Simulation summary

Task: estimate the PBEsol result for Hf₂TaNb₃N₆ in R32 (remark: without LO-TO splitting).
Answer: highest zone-center phonon frequency 654 cm⁻¹

Q: What does rev-vdW-DF2 give for C11b Ti₂Pd (remark: without LO-TO splitting)?
A: The highest zone-center phonon frequency is 312 cm⁻¹.

Task: estimate the HSE06 result for ZrTaW2Ge2 in P4mm (on the lattice of ZrTaV2Ge2) (remark: without LO-TO splitting).
Answer: highest zone-center phonon frequency 305 cm⁻¹

Task: estimate the r²SCAN result for Al₄PAsSb₂ in P-4m2 (remark: without LO-TO splitting).
Answer: highest zone-center phonon frequency 402 cm⁻¹

Task: estimate the PBEsol result for ZnGe₂O₅ in C2/c (remark: without LO-TO splitting).
Answer: highest zone-center phonon frequency 855 cm⁻¹

Task: estimate the PBEsol result for Ta₅V₂ in R-3m (remark: without LO-TO splitting).
Answer: highest zone-center phonon frequency 210 cm⁻¹

Q: What does r2SCAN+D3(BJ) give for As5P3 in P3m1 (remark: without LO-TO splitting)?
A: The highest zone-center phonon frequency is 405 cm⁻¹.

Task: estimate the PBEsol result for HgInSe in P-6m2 (remark: without LO-TO splitting).
Answer: highest zone-center phonon frequency 211 cm⁻¹

Q: What does r²SCAN give for InSiCN in P3m1 (remark: without LO-TO splitting)?
A: The highest zone-center phonon frequency is 819 cm⁻¹.

Q: What does PBEsol give for CaNi₂B₂ in C2/c (remark: without LO-TO splitting)?
A: The highest zone-center phonon frequency is 814 cm⁻¹.

Q: What does HSE06+D3(BJ) give for IrOI₂ in Immm (remark: without LO-TO splitting)?
A: The highest zone-center phonon frequency is 799 cm⁻¹.

Task: estimate the PBEsol result for Fr₃CsPt₂H₄ in Amm2 (+3% biaxial strain in the (100) plane) (remark: without LO-TO splitting).
Answer: highest zone-center phonon frequency 1948 cm⁻¹

Q: What does HSE06 give for Ti₄RuPd in P4/mmm (-2% biaxial strain in the (001) plane) (remark: without LO-TO splitting)?
A: The highest zone-center phonon frequency is 353 cm⁻¹.

Task: estimate the PBEsol result for L12 FePt₃ (-0.8% biaxial strain in the (001) plane) (remark: not the ground state; without LO-TO splitting).
Answer: highest zone-center phonon frequency 199 cm⁻¹

Q: What does HSE06 give for CdZn3Se2Te2 in R3m (remark: without LO-TO splitting)?
A: The highest zone-center phonon frequency is 222 cm⁻¹.

Task: estimate the PBEsol result for Ba6Sr2MgCa3 in Imm2 (+1.5% uniaxial strain along [100], other dimensions held) (remark: without LO-TO splitting).
Answer: highest zone-center phonon frequency 130 cm⁻¹